Crystal  Space group  Case  Method  Remark  Quadrupole interaction constant eQV_zz/h for zirconium-91 [MHz]  Voronoi spin population of the atom [electrons]
monoclinic zirconium dioxide  P2_1/c  Cl_O-F_i pair, charge +1, spin 1/2, on the O site with 3 Zr at a mean 2.09 Å, about C1 symmetry, nucleus: Zr with 7 O at 2.06 to 2.26 Å, 2.26 Å from the atom with the most spin  PBEsol on HSE06 geometries  this charge is never the stable one  -19.1  -0.004